According to TPSS, 6H-SiC (P63mc) (started as P63mc) has a computed smallest direct gap of 3.225 eV. As measured, SiC (3C, F-43m) has a smallest direct gap of 6.0 eV (298 K).
According to PBEsol+DMFT, beta′-TaRu (+1% biaxial strain parallel to (100)) has a largest lasting moment of a d shell in the paramagnet of 0.099 μB, a largest instantaneous moment of a d shell of 1.504 μB and a mass enhancement of the quasiparticles of 1.077.
At the PET-OMAD-S (machine-learned potential) level, TiNbW2Al12 (Pmmm) (+0.5% uniaxial strain along [100]) shows an energy relative to the unstrained cell of 0.157 meV/atom and a uniaxial stress, positive in tension of 0.640 GPa.
At the PET-OMAD-S (machine-learned potential) level, Cd2SnS2Te (P-3m1) shows an elastic constant C44 of 29.67 GPa, a Poisson's ratio (Hill average) of 0.327, a longitudinal speed of sound in a polycrystal of 3.880 km/s, a transverse speed of sound in a polycrystal of 1.966 km/s and an elastic Debye temperature of 229.6 K.
At the SevenNet-0 (machine-learned potential) level, Cs2AlInC4O12 (P-1) shows a formation energy of -1.80 eV per atom.
According to LDA, MoNi3 (Pm-3n) (remark: doubtful: it includes the strain energy of another functional's geometry) has an energy relative to the Pmmn structure of 68.75 meV/atom.
According to HSE, SrHOCl (P3m1) has a computed band gap of 6.32 eV.
At the GGA-PBEsol level, SbAuF6 (Fm-3m) shows a formation energy of -1.75 eV per atom.
According to EAM (force field), Pt5Ag3 (Amm2) (+0.5% biaxial strain in the (001) plane) has an energy relative to the unstrained cell of 0.652 meV/atom and a mean in-plane stress, positive in tension of 1.391 GPa.
At the r²SCAN level, Pb2MnWO6 (C2/m) shows a formation energy of -1.91 eV per atom.
According to GGA-PBEsol, LaLu2Co2B2O3 (I4/mmm) has a formation energy of -1.85 eV per atom.
At the MACE-MPA-0 (machine-learned potential) level, Cu2Se3 (Immm) shows a formation energy of 0.04 eV per atom.